When a surface Ir atom (bonded to O and 9 Ir, and to Sn of the adsorbate; 1.2 Å below the adsorbate-free surface's top heavy atom) beside intact adsorbed Sn(NMe2)4 on Ir(111) with a quarter monolayer of O adsorbed at fcc hollows in a (2×2) pattern (θ = 0.98 nm⁻²) is calculated with r2SCAN+rVV10 (remark: partly dissociated, with a bond stretched by over 18%), the internuclear distance of the iridium-oxygen bond is 2.13 angstrom, the shortest Ir–Ir bond is 2.61 angstrom, the largest bond length d(Ir–Ir) is 2.90 angstrom and the Ir(surface)-Sn(adsorbate) bond distance is 2.67 angstrom.

When wurtzite Al0.75Sc0.25N doped with O (6.25% of anion sites), charge-compensated by cation vacancies (2.08% of cation sites) (σ = 0, single SQS configuration, Al35Sc12N45O3) is calculated with r2SCAN+rVV10, the mass per unit volume is 3.330 g/cm³, the effective frequency of polar phonons polarised perpendicular to c is 623 cm^-1 and the effective polar phonon frequency along the c axis is 516 cm^-1.

We ran PBEsol on vacancy-compensated N-doped ZrO2 (monoclinic, P21/c) with 3.12% N on anion sites and 1.56% vacancies on O sites (epitaxially constrained to the polar phase's -2% biaxially strained (001) plane, in its own most stable orientation, Zr32O61N2 cell) (remark: not checked against measurements) and found that its shortest axis of the pseudocubic unit cell is 4.953 angstrom, its middle pseudocubic lattice parameter is 5.146 angstrom and its largest of the three pseudocubic cell lengths is 5.383 angstrom.

When Co in an interstitial position in zinc-blende boron monophosphide (F-43m, #216) is calculated with r2SCAN with HSE06 band edges (remark: a lower state may be missing; such peaks were too low in GaN), the peak emission energy E_em for electron capture at charge +1 (if radiative) is 0.91 eV.

When Ir in an interstitial position in monoclinic hafnium dioxide (P2_1/c, #14) (total spin moment of 1 μB in the +4 charge state and 0 μB in the +3 charge state) is calculated with r2SCAN (remark: an unsure charge correction; such values missed their lab check), the luminescence band width at 0 K for capture of an electron by the defect with charge +4 is 0.49 eV.

We ran DD-RSH-CAM on a Sr dopant on a Ga site in beta-gallia (C2/m, #12) (Wyckoff position 4i, 6-fold coordinated by O, average bond length 2.00 Å) (remark: a lower state may be missing; this method missed its lab check on levels) and found that its E_ZPL (electron capture, initial charge 0) is 3.66 eV, its lattice reorganization energy λ (e⁻ capture, initial q = 0) is 1.39 eV, its avg. phonon energy (e⁻ capture at q = 0) is 53 meV, its lower limit on the Huang–Rhys factor for electron capture by a center of charge 0 is 26.0, its classical barrier for nonradiative electron capture in the 0 charge state is 0.93 eV and its peak emission energy E_em for electron capture at charge 0 (if radiative) is 2.27 eV.

We ran r2SCAN+rVV10 on GaN in the layered hexagonal phase constrained flat, with anion-site O at 12.5% and compensating cation vacancies at 4.17% of cation sites (fully relaxed Ga46N42O6 supercell) and found that its average effective coordination number of Ga is 3.7, its average length of bonds to Ga is 1.938 angstrom, its average effective coordination number of N is 3.6, its average length of bonds to N is 1.941 angstrom, its average effective coordination number of O is 2.9 and its average length of bonds to O is 1.925 angstrom.

When the gas-phase ion-pair dissociation e⁻ + CrOF4 → CrOF3⁺ + F⁻ + e⁻ is calculated with B2GP-PLYP-D3(BJ)//ωB97X-D3(BJ) (remark: not checked against measurements), the thermochemical threshold at 0 K is 9.36 eV.

We ran ωB97M-V/SMD//B3LYP-D4 with no outer waters on the aqueous species Sb(C2H3O2)(OH)3⁻ (seesaw, singlet, ligand bound by 1 carboxyl O; ligand, in any protonation state: acetate) and found that its E(HOMO) is -9.118 eV, its LUMO eigenvalue (state may have diffuse character) is 1.037 eV, its continuum solvation free energy ΔG_solv is -285.7 kJ mol⁻¹ and its electric dipole moment with respect to the center of mass is 8.84 D.

When an isolated pair of neutral N and Os atoms (lowest electronic state found, spin-unrestricted) is calculated with scalar-relativistic r2SCAN, the net number of unpaired electrons at 1.1 Å is 1, the net number of unpaired electrons at 1.2 Å is 1, the net number of unpaired electrons at 1.3 Å is 1, the net number of unpaired electrons at 1.4 Å is 1 and the net number of unpaired electrons at 1.5 Å is 1.

When the reaction tmm* → CH2C(CH)CH2* + H* on Ru/Si-terminated CsCl-type RuSi(110) (tmm: trimethylenemethane) is calculated with harmonic transition-state theory on optB88-vdW//rev-vdW-DF2 (remark: the same calculation in rev-vdW-DF2 missed its lab check on barriers), the lg(k_fwd/s⁻¹) at 200 °C is 0.9, the lg(k_fwd/s⁻¹) at 300 °C is 3.0, the lg(k_fwd/s⁻¹) at 400 °C is 4.4 and the log₁₀(k_−1/s⁻¹), reverse step, per site with θ = 1 for each reacting adsorbate, T = 300 °C is 8.3.

We ran HSE06 on the F–F complex (F_i–F_i) in α-gallium(III) nitride (charge -1, spin 1/2, about Cs symmetry, nucleus: N with 3 Ga at 1.90 to 1.96 Å, with the most spin) and found that its ¹⁴N HFC principal value A_ii (lowest in magnitude) is -7.45 MHz, its ¹⁴N HFC principal value A_ii (second largest in magnitude) is -7.68 MHz, its largest-magnitude principal value of the ¹⁴N hyperfine tensor is 112 MHz and its part of the ¹⁴N hyperfine constant a_iso due to core-electron spin polarization is -40.8 MHz.

When a Hf atom (bonded to 4 N, and to 3 N of the surface) of intact adsorbed Hf(NMe2)4 on adsorbate-free β-Si3N4(0001) (θ = 0.67 nm⁻²) is calculated with r2SCAN ΔSCF on r2SCAN+rVV10 geometries (remark: not checked against measurements; the surface is metastable, as it has a lower form; partly dissociated, with a bond stretched by over 18%; less sure, as electrons probably drifted into a level that the hole pulls down; less sure for a transition metal in a compound), the Hf 4f7/2 binding energy shift relative to Hf bonded to 4 N in gas-phase Hf(NMe2)4 is 1.91 eV and the final-state (screening) part of the Hf 4f7/2 shift (relative to Hf bonded to 4 N in gaseous Hf(NMe2)4) is -1.28 eV.

When AlH3(N(CH3)3) adsorbed on Al/Ni-terminated NiAl(110) precovered with 1.2 acac per nm² (1.64 nm² cell, acac: acetylacetonate) is calculated with RPBE//rev-vdW-DF2 (remark: the same calculation in rev-vdW-DF2 missed its lab check on clean surfaces), the chemisorption or physisorption energy (negative if bound) is -0.91 eV.

We ran HSE06 on r2SCAN+rVV10 geometries on rock salt AlN with Y on 25% of the cation sites (stress-free, one quasi-random Al36Y12N48 cell) (remark: this method missed its lab check) and found that its calculated VBM–CBM gap (counting any defect levels) is 3.19 eV.

When a Ga atom (bonded to 5 O; 2.71 Å from the defect) at interstitial H (charge +1; as a hydroxyl; nearest metals Ga at 2.4 Å, Zn at 2.5 Å, Ga at 2.7 Å, Ga at 2.8 Å and Zn at 2.8 Å) in amorphous Ga-Zn-O with Ga:Zn = 2:1 is calculated with r2SCAN (remark: such values missed their lab check; a learned potential made the glass), the ⁷¹Ga quadrupolar coupling constant C_Q is -15.8 MHz and the electric-field-gradient (EFG) asymmetry η is 0.20.